First-principles data

r2SCAN gives Cu<sub>3</sub>Ag [Pmmm] an average atomic basin volume of copper from Bader analysis of 12.0 Å^3 and an average atomic basin volume of silver from Bader analysis of 15.9 Å^3.
r2SCAN gives rock-salt InAs an elastic constant C<sub>11</sub> of 145 GPa, an elastic constant C<sub>12</sub> of 35.5 GPa and an elastic constant C<sub>44</sub> of 22.7 GPa.
r2SCAN gives Y<sub>4</sub>MgIn<sub>3</sub> [I4/mmm] an E<sub>form</sub> of -0.52 eV/atom.
r2SCAN gives Y<sub>6</sub>Pd<sub>2</sub>Ag [Immm] an Y 4d contribution to N(E<sub>F</sub>) in states per eV per Y atom of 1.12, a Pd 4d contribution to N(E<sub>F</sub>) in states per eV per Pd atom of 0.10 and an Ag 4d contribution to N(E<sub>F</sub>) in states per eV per Ag atom of 0.082.